Computed values

## IrGd6Cl11 (C2/m)
r2SCAN+rVV10 results
EFG tensor eigenvalue Vzz for Ir: 107 ×10²¹ V/m²
iridium electric field gradient (EFG) asymmetry parameter: 0.07
Ir NQCC (absolute value): 2114 MHz
highest Ir NQR frequency: 1058 MHz

## α-cristobalite GeO2 (P41212), As on Ge's site, in the growth that favours it most
r2SCAN with HSE06 band edges results
E_form (EF at midgap): 0.00 eV

## CrLaGe3 (P63/mmc)
r2SCAN + SOC results
μ_orb of La (spins ∥ c): -0.012 μB
μ_orb of Cr (spins ∥ c): -0.005 μB
Cr orbital magnetic moment (spin quantization axis along a): -0.009 μB

## Bi2Te2Se on HfNI
r2SCAN+rVV10 with HSE06 band edges results
remark: unreliable, as it has next to no gap; this method failed a lab check: barrier for holes
band offset VBM(HfNI) − VBM(Bi2Te2Se): 0.339 eV

## titanite-type CaGe2O5 (C2/c), Cl_O center, 8f (0.19, 0.44, 0.93), growth conditions giving the lowest defect formation energy
r2SCAN with HSE06 band edges results
remark: further charges may be stable
formation energy at the VBM for charge state +1: -1.13 eV

## SnCo6La12 (Im-3)
r2SCAN + SOC results
μ_orb of La (spins ∥ c): -0.005 μB

## CdGeAs2(101)/AgGaSe2(101) heterointerface, fit 2
r2SCAN+rVV10 results
remark: this method missed its lab check
band offset VBM(CdGeAs2) − VBM(AgGaSe2): 0.28 eV
band offset CBM(CdGeAs2) − CBM(AgGaSe2): -0.42 eV

## ordered LiTa0.25Nb0.75O3 (R3), Li_Nb center, Wyck. 3a, frac. coords. 0 0 0.11
r2SCAN with HSE06 band edges results
remark: further charges may be stable
number of unpaired electrons in the +2 charge state: 0.00

## Ti4Ba2O9F2 (C2/m), F_O center, Wyckoff position 4i (0.12, 0, 0.35), at the chemical potential limit that most favours the defect
r2SCAN with HSE06 band edges results
remark: further charges may be stable
formation energy at the VBM for charge state 0: 0.15 eV

## Mo4Ru (C2/m)
r2SCAN meta-GGA results
elastic constant C46: 12.9 GPa

## Co2La2SiC (Immm)
r2SCAN meta-GGA results
Curie–Weiss temperature: 15 K

## Zn5Au4Sc2 (Fmmm)
r2SCAN meta-GGA results
EFG tensor eigenvalue Vzz for Au: -5.76 ×10²¹ V/m²
gold electric field gradient (EFG) asymmetry parameter: 0.33

## PtSr2Ba3 (Immm)
r2SCAN meta-GGA results
ρλ along the worst axis: 74.1 ×10⁻¹⁶ Ω m²

## Sr2SnS3F2 (Pnma), electrons
HSE06 + SOC results
Seebeck coefficient at 900 K and a carrier concentration of 1e+18 cm⁻³: -621 μV K⁻¹
Seebeck coefficient at 900 K and a carrier concentration of 1e+19 cm⁻³: -423 μV K⁻¹
Seebeck coefficient at 900 K and a carrier concentration of 1e+20 cm⁻³: -234 μV K⁻¹
Seebeck coefficient at 900 K and a carrier concentration of 1e+21 cm⁻³: -85 μV K⁻¹

## IrMnSb6 (C2/m), iridium-193 Mössbauer spectra
r2SCAN+rVV10 results
quadrupole splitting ΔEQ of Ir: -0.46 mm/s
EFG tensor eigenvalue Vzz for Ir: -2.72 ×10²¹ V/m²
iridium electric field gradient (EFG) asymmetry parameter: 0.77

## WS2(0001)/GaPO4(0001) heterointerface
r2SCAN+rVV10 with HSE06 band edges results
band offset VBM(WS2) − VBM(GaPO4): 2.55 eV
band offset CBM(WS2) − CBM(GaPO4): -2.66 eV